Relaxed structures from a DFT study of these cases:
- a 2-atom Ta cluster on β-Si3N4(10-10) with 4.5 NH2 and 4.5 NH per nm²
- a single Ta adatom on β-Si3N4(10-10) with 4.5 NH2 and 4.5 NH per nm²
- a 3-atom Ta cluster on β-Si3N4(10-10) with 4.5 NH2 and 4.5 NH per nm²
- a 4-atom Ta cluster on β-Si3N4(10-10) with 4.5 NH2 and 4.5 NH per nm²
- a 5-atom Ta cluster on β-Si3N4(10-10) with 4.5 NH2 and 4.5 NH per nm²
- a 6-atom Ta cluster on β-Si3N4(10-10) with 4.5 NH2 and 4.5 NH per nm²

They can include metastable forms and reference structures, such as a clean host or a free molecule. Learned potentials proposed many of the starting structures, and made any amorphous part.

A slab (H30N54Si36Ta6), relaxed in r2SCAN+rVV10 with the first 48 atoms held:
126
Lattice="11.5584 0 0 -1.5723 11.451 0 0 0 27.6" pbc="T T F"
H 10.956 0.417 2
H 8.768 2.326 2
H 6.58 4.234 2
H 4.391 6.142 2
H 2.203 8.051 2
H 0.014 9.96 2
H 4.838 0.961 3.159
H 2.649 2.87 3.159
H 0.461 4.778 3.159
H 9.831 6.686 3.159
H 7.642 8.595 3.159
H 5.454 10.504 3.159
Si 10.872 0.317 3.477
Si 8.683 2.225 3.477
Si 6.495 4.134 3.477
Si 4.306 6.042 3.477
Si 2.118 7.951 3.477
Si -0.071 9.859 3.477
N 5.232 0.477 3.956
N 9.247 0.663 3.975
N 3.044 2.386 3.956
N 7.058 2.571 3.975
N 0.855 4.294 3.956
N 4.87 4.48 3.975
N 10.225 6.203 3.956
N 2.681 6.388 3.975
N 8.037 8.111 3.956
N 0.493 8.297 3.975
N 5.848 10.02 3.956
N 9.863 10.205 3.975
N 0.355 1.511 4.179
N 9.725 3.42 4.179
N 7.536 5.328 4.179
N 5.348 7.237 4.179
N 3.159 9.145 4.179
N 0.971 11.054 4.179
Si 1.998 1.186 4.629
Si -0.19 3.095 4.629
Si 9.18 5.004 4.629
Si 6.991 6.912 4.629
Si 4.803 8.82 4.629
Si 2.614 10.729 4.629
Si 6.138 1.516 4.997
Si 3.95 3.425 4.997
Si 1.761 5.333 4.997
Si -0.427 7.242 4.997
Si 8.943 9.15 4.997
Si 6.754 11.059 4.997
N 7.249 0.589 5.942
N 5.065 2.509 5.95
N 2.882 4.415 5.949
N 0.68 6.313 5.942
N 10.058 8.232 5.936
N 7.883 10.149 5.941
N 2.11 1.286 6.358
N -0.084 3.192 6.36
N 9.281 5.095 6.362
N 7.117 7.023 6.37
N 4.905 8.909 6.358
N 2.732 10.824 6.353
Si 3.248 0.372 7.303
Si 1.062 2.298 7.309
Si 10.414 4.187 7.317
Si 8.231 6.094 7.326
Si 6.028 7.992 7.307
Si 3.847 9.907 7.315
Si 10.216 8.38 7.648
Si 7.378 0.74 7.661
Si 5.198 2.662 7.677
Si 3.026 4.574 7.677
Si 0.819 6.459 7.664
Si 8.017 10.315 7.659
N 9.031 0.436 8.114
N 6.838 2.312 8.13
N 2.456 6.149 8.12
N 0.279 8.046 8.114
N 9.676 9.975 8.092
N 4.668 4.246 8.171
N 4.162 1.441 8.278
N 1.977 3.366 8.278
N -0.25 5.278 8.283
N 9.124 7.213 8.312
N 6.963 9.084 8.299
N 4.795 10.96 8.282
N 0.166 1.276 8.407
N 9.524 3.166 8.41
N 7.345 5.059 8.398
N 5.135 6.981 8.389
N 2.961 8.894 8.406
N 0.786 10.785 8.368
Si 10.081 1.592 8.843
Si -0.836 11.15 8.819
Si 7.876 3.48 8.867
Si 5.727 5.436 8.897
Si 3.501 7.306 8.874
Si 1.325 9.203 8.858
H 6.357 9.495 9.03
H 9.477 6.791 9.196
H 4.167 1.255 9.271
H 1.912 3.25 9.279
H -0.377 5.217 9.288
H 4.731 10.844 9.291
Ta 8.046 8.41 10.253
N 7.64 3.231 10.543
N 3.398 6.966 10.55
N 1.116 9.001 10.544
N 10.002 1.314 10.59
N -0.886 11.082 10.592
N 5.651 5.31 10.656
H 9.058 1.483 10.933
H 7.188 2.412 10.923
H 5.981 4.383 10.924
H 4.68 5.463 10.943
H 2.47 6.924 10.946
H 0.391 8.398 10.935
H -0.215 10.365 10.904
H 1.005 0.52 10.98
H 10.584 1.972 11.11
H 8.085 3.826 11.239
H 4.017 7.513 11.157
H 1.841 9.213 11.212
Ta 8.653 10.535 11.433
Ta 6.915 6.834 11.954
Ta 9.464 6.986 12.067
Ta 6.298 9.315 12.179
Ta 8.361 8.75 13.382

A slab (H30N54Si36Ta6, net moment 2 μB), relaxed in r2SCAN+rVV10 with the first 48 atoms held:
126
Lattice="11.5584 0 0 -1.5723 11.451 0 0 0 27.6" pbc="T T F"
H 10.956 0.417 2
H 8.768 2.326 2
H 6.58 4.234 2
H 4.391 6.142 2
H 2.203 8.051 2
H 0.014 9.96 2
H 4.838 0.961 3.159
H 2.649 2.87 3.159
H 0.461 4.778 3.159
H 9.831 6.686 3.159
H 7.642 8.595 3.159
H 5.454 10.504 3.159
Si 10.872 0.317 3.477
Si 8.683 2.225 3.477
Si 6.495 4.134 3.477
Si 4.306 6.042 3.477
Si 2.118 7.951 3.477
Si -0.071 9.859 3.477
N 5.232 0.477 3.956
N 9.247 0.663 3.975
N 3.044 2.386 3.956
N 7.058 2.571 3.975
N 0.855 4.294 3.956
N 4.87 4.48 3.975
N 10.225 6.203 3.956
N 2.681 6.388 3.975
N 8.037 8.111 3.956
N 0.493 8.297 3.975
N 5.848 10.02 3.956
N 9.863 10.205 3.975
N 0.355 1.511 4.179
N 9.725 3.42 4.179
N 7.536 5.328 4.179
N 5.348 7.237 4.179
N 3.159 9.145 4.179
N 0.971 11.054 4.179
Si 1.998 1.186 4.629
Si -0.19 3.095 4.629
Si 9.18 5.004 4.629
Si 6.991 6.912 4.629
Si 4.803 8.82 4.629
Si 2.614 10.729 4.629
Si 6.138 1.516 4.997
Si 3.95 3.425 4.997
Si 1.761 5.333 4.997
Si -0.427 7.242 4.997
Si 8.943 9.15 4.997
Si 6.754 11.059 4.997
N 5.063 2.5 5.949
N 2.871 4.407 5.948
N 0.689 6.319 5.94
N 10.07 8.24 5.939
N 7.863 10.136 5.935
N 7.248 0.59 5.953
N 2.097 1.27 6.357
N -0.073 3.196 6.364
N 9.318 5.122 6.363
N 7.105 7.03 6.358
N 4.913 8.917 6.359
N 2.708 10.81 6.357
Si 3.221 0.355 7.307
Si 1.031 2.255 7.312
Si 10.409 4.184 7.312
Si 8.239 6.113 7.323
Si 6.032 7.988 7.307
Si 3.834 9.891 7.304
Si 7.999 10.285 7.646
Si 7.369 0.722 7.679
Si 5.19 2.632 7.672
Si 2.996 4.533 7.672
Si 0.828 6.47 7.654
Si 10.168 8.345 7.688
N 9.006 0.385 8.147
N 2.443 6.108 8.144
N 0.293 8.05 8.095
N 9.631 9.96 8.083
N 6.817 2.285 8.179
N 4.621 4.199 8.156
N 7.266 4.996 8.238
N 4.138 1.425 8.28
N 1.92 3.349 8.298
N 9.125 7.161 8.317
N 6.963 9.053 8.343
N 4.774 10.937 8.29
N 0.141 1.238 8.397
N 9.519 3.127 8.361
N -0.232 5.262 8.358
N 5.115 6.967 8.374
N 2.948 8.861 8.374
N 0.756 10.796 8.402
Si 7.894 3.502 8.815
Si 5.696 5.4 8.814
Si 1.319 9.223 8.836
Si -0.891 11.105 8.848
Si 10.058 1.559 8.867
Si 3.486 7.285 8.858
H 0.34 4.68 8.973
H 6.334 9.5 9.013
H 4.129 1.255 9.276
H 2.08 3.051 9.251
H 4.559 10.953 9.279
Ta 10.128 6.298 10.206
Ta 8.204 8.019 10.167
N 9.837 1.406 10.559
N 7.77 3.441 10.572
N 5.627 5.162 10.565
N 3.353 7.054 10.553
N 1.267 9.172 10.603
N -1.002 10.809 10.558
H 5.205 4.267 10.814
H 9.482 0.534 10.938
H 6.954 2.925 10.904
H 8.574 2.914 10.922
H 9.598 10.59 10.893
H 5.004 5.866 10.96
H 2.563 6.569 10.971
H 1.967 8.529 10.963
H 1.456 10.096 10.99
H 0.973 0.068 11.168
H 10.49 1.839 11.199
H 3.888 7.597 11.22
Ta 7.785 5.624 11.358
Ta -0.842 8.503 11.377
H 6.963 7.448 11.652
Ta 10.274 5.756 12.75
Ta 8.704 7.671 12.723

A slab (H30N54Si36Ta6), relaxed in PBEsol with the first 48 atoms held:
126
Lattice="11.5584 0 0 -1.5723 11.451 0 0 0 27.6" pbc="T T F"
H 10.956 0.417 2
H 8.768 2.326 2
H 6.58 4.234 2
H 4.391 6.142 2
H 2.203 8.051 2
H 0.014 9.96 2
H 4.838 0.961 3.159
H 2.649 2.87 3.159
H 0.461 4.778 3.159
H 9.831 6.686 3.159
H 7.642 8.595 3.159
H 5.454 10.504 3.159
Si 10.872 0.317 3.477
Si 8.683 2.225 3.477
Si 6.495 4.134 3.477
Si 4.306 6.042 3.477
Si 2.118 7.951 3.477
Si -0.071 9.859 3.477
N 5.232 0.477 3.956
N 9.247 0.663 3.975
N 3.044 2.386 3.956
N 7.058 2.571 3.975
N 0.855 4.294 3.956
N 4.87 4.48 3.975
N 10.225 6.203 3.956
N 2.681 6.388 3.975
N 8.037 8.111 3.956
N 0.493 8.297 3.975
N 5.848 10.02 3.956
N 9.863 10.205 3.975
N 0.355 1.511 4.179
N 9.725 3.42 4.179
N 7.536 5.328 4.179
N 5.348 7.237 4.179
N 3.159 9.145 4.179
N 0.971 11.054 4.179
Si 1.998 1.186 4.629
Si -0.19 3.095 4.629
Si 9.18 5.004 4.629
Si 6.991 6.912 4.629
Si 4.803 8.82 4.629
Si 2.614 10.729 4.629
Si 6.138 1.516 4.997
Si 3.95 3.425 4.997
Si 1.761 5.333 4.997
Si -0.427 7.242 4.997
Si 8.943 9.15 4.997
Si 6.754 11.059 4.997
N 7.252 0.594 5.944
N 5.058 2.492 5.948
N 2.885 4.42 5.931
N 0.689 6.328 5.941
N 10.048 8.231 5.946
N 7.866 10.141 5.952
N 2.14 1.292 6.379
N -0.09 3.17 6.362
N 9.299 5.097 6.365
N 7.114 6.999 6.372
N 4.918 8.898 6.379
N 2.744 10.841 6.383
Si 1.076 2.301 7.327
Si 10.424 4.187 7.31
Si 8.254 6.097 7.338
Si 6.071 8.004 7.336
Si 3.865 9.909 7.327
Si 3.245 0.383 7.351
Si 7.421 0.761 7.658
Si 5.219 2.682 7.669
Si 3.018 4.564 7.669
Si 0.838 6.498 7.67
Si 10.191 8.383 7.671
Si 8.017 10.3 7.68
N 9.043 0.436 8.138
N 6.859 2.334 8.112
N 4.69 4.27 8.052
N 2.512 6.196 8.054
N 0.29 8.084 8.074
N 9.654 9.97 8.151
N 1.954 3.395 8.296
N -0.118 5.198 8.337
N 9.203 7.14 8.318
N 6.962 9.097 8.32
N 4.756 11.025 8.318
N 0.179 1.272 8.425
N 4.251 1.405 8.431
N 9.549 3.177 8.43
N 7.366 5.062 8.418
N 0.793 10.799 8.436
H 0.694 4.483 8.504
N 5.191 6.987 8.466
N 2.976 8.912 8.455
H 5.023 0.696 8.671
Si 3.533 7.319 8.843
Si 10.101 1.589 8.923
Si 7.912 3.478 8.883
Si 5.722 5.385 8.858
Si 1.317 9.203 8.88
Si -0.853 11.14 8.903
H 7.211 8.735 9.241
H 5.03 10.647 9.228
H 9.421 6.849 9.288
Ta 1.744 3.187 10.388
N 9.998 1.21 10.594
Ta 3.719 1.662 10.628
N 7.698 3.246 10.578
Ta -0.149 4.907 10.595
N 5.64 5.093 10.618
N 3.485 7.24 10.631
N 1.01 8.904 10.61
N -0.9 10.826 10.609
H 6.506 4.494 10.793
H 0.124 9.539 10.761
H 7.02 2.553 10.932
H 9.058 1.16 10.988
H 4.444 7.188 10.996
H 3.088 8.105 11.023
H 9.696 10.871 10.966
H 1.204 0.117 11.113
H 10.598 1.806 11.191
H 8.444 3.479 11.241
H 5.812 5.956 11.156
H 1.695 9.4 11.22
H 2.055 1.618 11.585
Ta 4.036 3.828 11.63
Ta 2.254 5.623 11.56
Ta 0.194 7.04 11.634

A slab (H30N54Si36Ta6, net moment 2 μB), relaxed in rev-vdW-DF2 with the first 48 atoms held:
126
Lattice="11.5584 0 0 -1.5723 11.451 0 0 0 27.6" pbc="T T F"
H 10.956 0.417 2
H 8.768 2.326 2
H 6.58 4.234 2
H 4.391 6.142 2
H 2.203 8.051 2
H 0.014 9.96 2
H 4.838 0.961 3.159
H 2.649 2.87 3.159
H 0.461 4.778 3.159
H 9.831 6.686 3.159
H 7.642 8.595 3.159
H 5.454 10.504 3.159
Si 10.872 0.317 3.477
Si 8.683 2.225 3.477
Si 6.495 4.134 3.477
Si 4.306 6.042 3.477
Si 2.118 7.951 3.477
Si -0.071 9.859 3.477
N 5.232 0.477 3.956
N 9.247 0.663 3.975
N 3.044 2.386 3.956
N 7.058 2.571 3.975
N 0.855 4.294 3.956
N 4.87 4.48 3.975
N 10.225 6.203 3.956
N 2.681 6.388 3.975
N 8.037 8.111 3.956
N 0.493 8.297 3.975
N 5.848 10.02 3.956
N 9.863 10.205 3.975
N 0.355 1.511 4.179
N 9.725 3.42 4.179
N 7.536 5.328 4.179
N 5.348 7.237 4.179
N 3.159 9.145 4.179
N 0.971 11.054 4.179
Si 1.998 1.186 4.629
Si -0.19 3.095 4.629
Si 9.18 5.004 4.629
Si 6.991 6.912 4.629
Si 4.803 8.82 4.629
Si 2.614 10.729 4.629
Si 6.138 1.516 4.997
Si 3.95 3.425 4.997
Si 1.761 5.333 4.997
Si -0.427 7.242 4.997
Si 8.943 9.15 4.997
Si 6.754 11.059 4.997
N 7.246 0.59 5.947
N 0.697 6.334 5.944
N 5.059 2.498 5.951
N 2.876 4.418 5.951
N 10.052 8.232 5.957
N 7.864 10.139 5.956
N 2.127 1.288 6.384
N -0.07 3.178 6.362
N 9.294 5.082 6.36
N 7.114 6.995 6.372
N 4.917 8.893 6.381
N 2.74 10.834 6.382
Si 3.231 0.364 7.345
Si 1.05 2.29 7.338
Si 10.436 4.187 7.326
Si 8.254 6.085 7.335
Si 6.069 7.995 7.34
Si 3.86 9.902 7.331
Si 7.413 0.752 7.665
Si 5.217 2.673 7.675
Si 3.015 4.582 7.686
Si 0.825 6.473 7.678
Si 10.188 8.375 7.694
Si 8.012 10.292 7.689
N 9.035 0.426 8.143
N 6.853 2.325 8.124
N 4.675 4.255 8.094
N 2.492 6.182 8.125
N 0.281 8.06 8.137
N 9.648 9.967 8.168
N -0.18 5.242 8.268
N 9.15 7.163 8.334
N 6.949 9.094 8.335
N 4.755 11.011 8.328
N 0.173 1.269 8.442
N 4.227 1.401 8.418
N 9.553 3.16 8.423
N 2.021 3.327 8.355
N 7.362 5.047 8.417
N 2.967 8.905 8.45
N 0.783 10.794 8.446
N 5.189 6.971 8.464
H 4.969 0.708 8.716
Si 10.09 1.58 8.923
Si 7.922 3.469 8.881
Si 5.727 5.376 8.881
Si 3.541 7.324 8.863
Si 1.314 9.201 8.908
Si -0.861 11.134 8.928
H 2.686 2.687 9.021
H 7.252 8.694 9.225
H 5.068 10.603 9.212
H -0.101 5.06 9.302
H 9.404 6.815 9.268
N 9.975 1.2 10.598
N 7.731 3.237 10.584
N 5.675 5.101 10.649
N 3.536 7.273 10.644
N -0.91 10.844 10.636
Ta 1.758 3.348 10.69
N 1.09 8.948 10.664
Ta 3.724 1.65 10.768
H 6.568 4.579 10.848
H 0.168 9.461 10.829
H 7.056 2.551 10.942
H 9.037 1.089 10.982
H 4.484 7.436 11.006
H 2.95 8.017 11.048
H 9.697 10.913 11.009
H 1.236 0.1 11.143
H 10.549 1.774 11.233
H 8.514 3.408 11.218
H 5.738 5.975 11.185
H 1.735 9.559 11.199
Ta 4.151 3.775 11.81
Ta -0.068 4.904 11.787
Ta 2.468 5.662 11.832
Ta 0.43 7.157 12.22

A slab (H30N54Si36Ta6), relaxed in PBEsol with the first 48 atoms held:
126
Lattice="11.5584 0 0 -1.5723 11.451 0 0 0 27.6" pbc="T T F"
H 10.956 0.417 2
H 8.768 2.326 2
H 6.58 4.234 2
H 4.391 6.142 2
H 2.203 8.051 2
H 0.014 9.96 2
H 4.838 0.961 3.159
H 2.649 2.87 3.159
H 0.461 4.778 3.159
H 9.831 6.686 3.159
H 7.642 8.595 3.159
H 5.454 10.504 3.159
Si 10.872 0.317 3.477
Si 8.683 2.225 3.477
Si 6.495 4.134 3.477
Si 4.306 6.042 3.477
Si 2.118 7.951 3.477
Si -0.071 9.859 3.477
N 5.232 0.477 3.956
N 9.247 0.663 3.975
N 3.044 2.386 3.956
N 7.058 2.571 3.975
N 0.855 4.294 3.956
N 4.87 4.48 3.975
N 10.225 6.203 3.956
N 2.681 6.388 3.975
N 8.037 8.111 3.956
N 0.493 8.297 3.975
N 5.848 10.02 3.956
N 9.863 10.205 3.975
N 0.355 1.511 4.179
N 9.725 3.42 4.179
N 7.536 5.328 4.179
N 5.348 7.237 4.179
N 3.159 9.145 4.179
N 0.971 11.054 4.179
Si 1.998 1.186 4.629
Si -0.19 3.095 4.629
Si 9.18 5.004 4.629
Si 6.991 6.912 4.629
Si 4.803 8.82 4.629
Si 2.614 10.729 4.629
Si 6.138 1.516 4.997
Si 3.95 3.425 4.997
Si 1.761 5.333 4.997
Si -0.427 7.242 4.997
Si 8.943 9.15 4.997
Si 6.754 11.059 4.997
N 7.264 0.613 5.934
N 7.865 10.136 5.947
N 5.065 2.499 5.954
N 2.875 4.413 5.955
N 0.693 6.329 5.958
N 10.061 8.237 5.956
N 2.108 1.279 6.366
N -0.078 3.184 6.362
N 9.291 5.093 6.365
N 7.111 7.009 6.362
N 4.924 8.916 6.365
N 2.744 10.85 6.372
Si 3.233 0.37 7.331
Si 1.045 2.275 7.328
Si 10.427 4.187 7.322
Si 8.235 6.099 7.323
Si 6.045 7.992 7.323
Si 3.846 9.902 7.311
Si 7.426 0.766 7.65
Si 5.209 2.656 7.68
Si 3.01 4.551 7.687
Si 0.834 6.473 7.694
Si 10.201 8.38 7.689
Si 8.016 10.286 7.669
N 9.047 0.423 8.103
N 6.867 2.341 8.116
N 4.654 4.218 8.143
N 2.473 6.126 8.18
N 0.282 8.056 8.173
N 9.638 9.961 8.16
N 1.998 3.314 8.309
N -0.222 5.263 8.307
N 9.13 7.185 8.311
N 6.922 9.108 8.32
N 4.844 10.946 8.321
N 0.151 1.272 8.431
N 4.233 1.373 8.358
N 9.533 3.165 8.416
N 7.322 5.087 8.412
N 5.151 6.981 8.411
N 2.945 8.879 8.376
N 0.744 10.805 8.391
H 5.532 10.281 8.763
Si 10.07 1.576 8.898
Si 7.899 3.524 8.866
Si 5.671 5.404 8.894
Si 3.508 7.324 8.911
Si 1.333 9.258 8.897
Si -0.877 11.139 8.905
H 7.187 8.732 9.232
H 3.757 1.656 9.261
H 2.029 3.117 9.314
H -0.062 4.954 9.266
H 9.333 6.846 9.251
Ta 5.516 0.367 10.199
N 9.852 1.29 10.57
N 5.404 5.211 10.572
N 3.252 7.315 10.611
N -0.953 10.872 10.608
N 7.844 3.514 10.654
N 1.159 9.127 10.652
H 8.932 0.959 10.943
H 1.525 8.196 10.936
H 0.157 9.287 10.883
H 8.761 3.186 10.996
H 5.069 4.313 10.976
H 7.664 4.477 10.969
H 9.663 11.045 10.977
H 3.55 6.458 11.082
H 3.634 8.152 11.101
H -0.278 11.449 11.149
H 10.457 1.673 11.295
H 5.71 5.87 11.285
Ta 6.424 2.148 11.874
Ta 2.32 10.651 11.88
Ta 3.963 1.7 12.24
Ta 4.818 11.074 12.491
Ta 5.071 0.786 14.198

A slab (H30N54Si36Ta6), relaxed in rev-vdW-DF2 with the first 48 atoms held:
126
Lattice="11.5584 0 0 -1.5723 11.451 0 0 0 27.6" pbc="T T F"
H 10.956 0.417 2
H 8.768 2.326 2
H 6.58 4.234 2
H 4.391 6.142 2
H 2.203 8.051 2
H 0.014 9.96 2
H 4.838 0.961 3.159
H 2.649 2.87 3.159
H 0.461 4.778 3.159
H 9.831 6.686 3.159
H 7.642 8.595 3.159
H 5.454 10.504 3.159
Si 10.872 0.317 3.477
Si 8.683 2.225 3.477
Si 6.495 4.134 3.477
Si 4.306 6.042 3.477
Si 2.118 7.951 3.477
Si -0.071 9.859 3.477
N 5.232 0.477 3.956
N 9.247 0.663 3.975
N 3.044 2.386 3.956
N 7.058 2.571 3.975
N 0.855 4.294 3.956
N 4.87 4.48 3.975
N 10.225 6.203 3.956
N 2.681 6.388 3.975
N 8.037 8.111 3.956
N 0.493 8.297 3.975
N 5.848 10.02 3.956
N 9.863 10.205 3.975
N 0.355 1.511 4.179
N 9.725 3.42 4.179
N 7.536 5.328 4.179
N 5.348 7.237 4.179
N 3.159 9.145 4.179
N 0.971 11.054 4.179
Si 1.998 1.186 4.629
Si -0.19 3.095 4.629
Si 9.18 5.004 4.629
Si 6.991 6.912 4.629
Si 4.803 8.82 4.629
Si 2.614 10.729 4.629
Si 6.138 1.516 4.997
Si 3.95 3.425 4.997
Si 1.761 5.333 4.997
Si -0.427 7.242 4.997
Si 8.943 9.15 4.997
Si 6.754 11.059 4.997
N 7.261 0.61 5.94
N 5.065 2.498 5.957
N 2.874 4.41 5.958
N 0.691 6.326 5.962
N 10.059 8.234 5.96
N 7.863 10.134 5.952
N 2.106 1.278 6.372
N -0.081 3.184 6.365
N 9.287 5.093 6.367
N 7.104 7.007 6.364
N 4.918 8.915 6.37
N 2.741 10.849 6.379
Si 3.23 0.369 7.342
Si 1.042 2.275 7.336
Si 10.423 4.188 7.328
Si 8.231 6.099 7.329
Si 6.043 7.993 7.331
Si 3.843 9.9 7.322
Si 7.428 0.771 7.658
Si 5.214 2.661 7.685
Si 3.014 4.555 7.692
Si 0.836 6.475 7.7
Si 10.204 8.384 7.695
Si 8.016 10.289 7.678
N 9.048 0.428 8.115
N 6.87 2.346 8.134
N 4.659 4.224 8.149
N 2.478 6.131 8.182
N 0.287 8.06 8.177
N 9.642 9.966 8.164
N 2.002 3.315 8.312
N -0.216 5.259 8.31
N 9.135 7.184 8.313
N 6.93 9.104 8.323
N 4.83 10.96 8.335
N 4.226 1.385 8.368
N 9.533 3.17 8.429
N 7.325 5.093 8.427
N 5.154 6.989 8.433
N 2.952 8.888 8.411
N 0.75 10.812 8.424
N 0.154 1.279 8.451
H 5.485 10.315 8.828
Si 10.071 1.582 8.915
Si 7.903 3.533 8.888
Si 5.674 5.409 8.911
Si 3.509 7.324 8.929
Si 1.332 9.257 8.921
Si -0.879 11.143 8.924
H 3.725 1.692 9.234
H 1.957 3.182 9.326
H -0.152 5.029 9.301
H 9.247 6.917 9.29
H 7.135 8.772 9.266
Ta 5.503 0.366 10.255
N 9.851 1.304 10.589
N 5.418 5.209 10.588
N 3.24 7.277 10.63
N -0.98 10.855 10.625
N 7.853 3.527 10.681
N 1.146 9.109 10.678
H 0.147 9.261 10.91
H 8.951 0.952 10.973
H 8.762 3.193 11.028
H 5.053 4.334 11.001
H 7.691 4.489 11.002
H 1.492 8.176 10.965
H 9.629 10.956 10.994
H 3.474 6.398 11.091
H 3.639 8.076 11.155
H -0.345 11.439 11.198
H 10.479 1.652 11.311
H 5.682 5.893 11.296
Ta 6.404 2.165 11.933
Ta 2.311 10.643 11.944
Ta 3.924 1.713 12.308
Ta 4.823 11.079 12.564
Ta 5.04 0.791 14.277
